First-principles data

With PET-MAD-S 1.6+D3(BJ) (machine-learned potential), we obtain for Tl3Ga3Se4Te2 (Cm) a bulk modulus B0 of 27 GPa.